Compound  Space group  Case  Method  Energy of a vacancy of O in a face [eV]
Al2VO5  Cmcm, No. 63  element: O, u: V 3  r2SCAN+U with 3 eV on V  2.03
MgFe2O4  Imma, No. 74  element: O, face: (1 1 0)  r2SCAN+U  1.81
CaZrGeO5  P-1, No. 2  -  r²SCAN  2.84
La3AlO6  Cmc21, No. 36  -  r²SCAN  6.19
AlMoO3  P21/m, No. 11  -  r2SCAN+U  5.95
Ca2Mo3O8  P-1, No. 2  -  r2SCAN+U  4.60
Zn3Mn9O16  P-4m2, No. 115  element: O, u: Mn 3.9  r2SCAN+U with 3.9 eV on Mn  2.41
MoO3  Ama2  element: O  r2SCAN+U  2.56
HfSnO4  P2/c, No. 13  element: O, face: (1 1 -1)  r²SCAN  2.83
CrTi2O5  P-1, No. 2  -  r2SCAN+U  4.70
Mg2VO3  P-3m1, No. 164  -  r2SCAN+U  5.97
Ca4CoO6  R-3c, No. 167  -  r2SCAN+U  1.87
ThSiO4  P21/c, No. 14  -  r²SCAN  5.82
Ti2SnO6  P42/mnm, No. 136  element: O  r²SCAN  1.73
Ca2ZnSi2O7  P-421m  -  r²SCAN  5.28
Er2Te4O11  C2/c  -  r²SCAN  2.65